Simulation summary

Calculations on substitutional Al on the Ge site in alpha-quartz germanium dioxide (net spin moment: 1 μB for charge 0, 0 μB for charge -1) with HSE06 + one-dimensional multiphonon theory (remark: the carrier moves to other atoms on the way, and a lower barrier may exist; near or past the s-wave limit, so it only shows fast capture; depends on where the coupling is taken; such values missed their lab check badly, and real capture can be far faster) yield a direct MPE hole capture cross section at 300 K (initial charge -1) of 1.2e-14 cm², a direct MPE hole capture cross section at 150 K (initial charge -1) of 1.9e-14 cm², a direct MPE hole capture cross section at 450 K (initial charge -1) of 1.3e-14 cm², a direct multiphonon hole capture coefficient at 300 K for the defect in charge state -1 of 4.6e-08 cm³/s and an apparent activation energy Eσ for hole capture at charge -1, from the cross-section near 300 K of -0.01 eV.
Calculations on interstitial oxygen close to the interface of amorphous Al2O3 with the (001) face of In2O3 in the bixbyite structure (7.5 Å into the bixbyite In2O3 from interface 1, bonded to 1 In + 2 O at charge +2, bonded to 4 In at charge -2) with HSE06 (remark: one site in one model; not converged with the cell's size; this method missed its lab check) yield an EV-referenced ε(+2/+1) of bixbyite In2O3 of 0.97 eV, a transition level below conduction band of bixbyite In2O3 (+2/+1) of 1.63 eV, a +2/+1 trap level above the valence band edge of amorphous Al2O3 of 1.06 eV and a depth of the (+2/+1) defect level below the conduction band edge of amorphous Al2O3 of 4.38 eV.
Calculations on the Mn-Mn pair (Mn on Mo's site) in Mo in Im-3m (108-site supercell, 2.78 Å apart, on lattice sites 2.73 Å apart, sharing no host neighbours, parallel moments) with r2SCAN yield an excess relaxation volume of the pair over the two separated defects combined of -0.2 Å^3, a max. displacement of a matrix atom of 0.04 angstrom, a q_Bader(Mn) of 0.23 e, a shortest Mn-Mo interatomic distance of 2.72 angstrom and an off-center displacement of Mn of 0.02 angstrom.
With HSE06 on r²SCAN geometries, we obtain for an O atom (bonded to 3 In; 3.98 Å from the defect) at interstitial H (charge +1; as a hydroxyl; nearest metals In at 2.6 Å, Ga at 2.7 Å, In at 2.7 Å, In at 3.3 Å and In at 3.4 Å) in amorphous In-Ga-Zn oxide (In:Ga:Zn = 10:1:1) (remark: such values missed their lab check; a learned potential made the glass; includes a lasting rearrangement of the glass) a ¹⁷O C_Q of 4.80 MHz.
Calculations on the AB-type thermal ALD cycle for Ir on Ir(100) (A = Ir(C5H5)(CO)2, B = HCOOH) (doses: 10 Pa for 2 s then 100 Pa for 10 s, with 5 s purges) with a mean-field microkinetic model on rev-vdW-DF2 (worse than guessing on published processes) (remark: this model missed its lab check; the precursor already loosens a ligand as it lands; the model has no sink for the precursor's carbon, so any that stays limits growth; self-limited growth, with solid C favoured) yield a net Ir loading per cycle at T = 400 °C of 2.7 atoms/nm².
With LAK with a full core hole on r²SCAN geometries, we obtain for an O atom (neighbours Ga at 1.85 Å (which has 4 O), Ga at 1.98 Å (5 O), In at 2.25 Å (5 O); 2.39 Å from the defect) at an O vacancy (charge +2; the missing O was bonded to 2 Ga and 1 Zn; nearest metals Zn at 2.1 Å, Ga at 2.4 Å, Zn at 2.9 Å, Ga at 2.9 Å and In at 3.1 Å) in amorphous form of InGaZnO4 (broadened by 1 eV, energy scale aligned to the experimental peak of ZnO) (remark: such values missed their lab check; a learned potential made the glass) an O K-edge XANES onset energy at σ = 0.25 Mb of 531.87 eV, an E_centroid (O K-edge XAS, 528–548 eV) of 538.25 eV, an O K-edge XANES peak energy (peak 1 of 3) of 533.4 eV, an O K-edge absorption peak energy (2nd of 3 peaks) of 537.8 eV and an O K-edge absorption peak energy (3rd of 3 peaks) of 542.9 eV.
With HISS, we obtain for the complex formed by substitutional Mg on the Si site and substitutional Mg on the Si site in 4H-silicon carbide (hexagonal and quasi-cubic Si sites, net spin 5 μB at charge +1 and 4 μB at charge 0, metastable configuration at charge 0) (remark: the spin is unsure; such barriers missed their lab check, and real ones can be far lower) a nonradiative hole capture barrier in the Marcus approximation, charge state 0 before capture of 0.00 eV.
Calculations on a Zn atom (bonded to 5 O at 1.89 to 2.44 Å) in amorphous Ga-Zn mixed oxide with a molar Ga-to-Zn ratio of 5:1 (quenched structure 3, no defects) with r2SCAN (remark: such values missed their lab check; a learned potential made the glass) yield a ⁶⁷Zn quadrupole coupling C_Q (eQV_zz/h) of -28.1 MHz and an EFG tensor asymmetry of 0.81.
Calculations on the complex formed by substitutional Sc on the Hf site and substitutional F on the O site in monoclinic hafnium oxide in P2_1/c, no. 14 (charge +1, spin 1/2, on the O site with 3 Hf at a mean 2.08 Å, about C1 symmetry, nucleus: O with 3 Hf at 2.04 to 2.15 Å, 2.71 Å from the atom with the most spin) with PBEsol on HSE06 geometries yield a ¹⁷O Fermi contact term of -5.87 MHz, an electron–nuclear dipolar coupling constant T for ¹⁷O (A∥ = A_iso + 2T) of -12.6 MHz, an electric quadrupole interaction constant eQV_zz/h of O-17 of 0.98 MHz and a Voronoi spin population of the atom of 0.081 electrons.
With r²SCAN+rVV10, we obtain for Hf/Cl/Si(100)-(2×1) (single Hf adatom, one Cl per dimer atom) (remark: this method missed its lab check on barriers; the adatom is only metastable, as it can enter the surface; the adatom is metastable, as it's lower once it enters or rearranges the surface; it may sink or react before it hops; it lies within the top layers, so is no ordinary adatom; probably depends on the cell's size; assumes that the spin changes freely along the path) an adatom migration barrier for hopping in the most favourable direction of 0.220 eV.
Calculations on the ligand transfer F* + Si(CH3)4 → CH3* + SiF(CH3)3, which hands CH3 to a top In atom (originally bonded to 3 O and 3 F) on surface-fluorinated bixbyite In2O3(111) (F coverage: 3.4 atoms/nm²) (1.78 nm² surface cell) with rev-vdW-DF2//r²SCAN+rVV10 (remark: r2SCAN+rVV10 missed its lab check on barriers; the reagent may bind far more strongly at the surface's O) yield an energy barrier from the adsorbed state of 1.57 eV and an Ea,overall (largest rise from any state to a later one, incl. desorption) of 1.57 eV.
Calculations on Co(acac) adsorbed on Co/Si-terminated CoSi2(110) (acac: acetylacetonate) with optB88-vdW//rev-vdW-DF2 (remark: the same calculation in rev-vdW-DF2 missed its lab check) yield an energy of formation from Co(s), CH4(g), H2O(g) and H2(g) of 3.05 eV.
Calculations on an O vacancy in amorphous In-Ga-Zn oxide (In:Ga:Zn = 3:1:1) with r2SCAN (remark: a learned potential made the glass; not checked against measurements) yield a σ(Em) for long-range migration from the deepest site, over samples, q = +2 of 0.26 eV.
Calculations on the etch step (*Ge)(*GeH)GeF2 + HF(g) + HF(g) → (*GeH)GeF3 + *GeH + HF(g) (HF breaking the Ge-Ge back bond, with a second HF as the proton's relay; once the site has reacted with 1 HF) on Ge(110), with one H on each top Ge atom (1.36 nm² cell) with RPBE//r²SCAN+rVV10 (remark: r2SCAN+rVV10 missed its lab check on barriers; a higher saddle may lie on the way; the relay never takes the proton) yield an activation energy Ea with respect to the adsorbed reactant state of 1.66 eV, a TS energy relative to isolated reactants of 1.19 eV and an Ea,rev (from an intermediate) of 1.98 eV.
With HISS, we obtain for indium substituting for hafnium near the interface of amorphous HfO2 on amorphous InGaZn4O7 (2.6 Å from interface 1 in a-HfO2, coordinated by 7 O) (remark: one site in one model; a metastable level in HSE06; includes a wider rearrangement of the stack; the same calculation in HSE06 missed its lab check) a 0/-1 trap level above the valence band edge of amorphous InGaZn4O7 of 1.82 eV.
With ωB97X-D3(BJ), we obtain for the gas-phase addition OsO4 + CH3OH → OsO3(CH3O)(OH) a Hirshfeld charge on Os in the product of 0.93 e.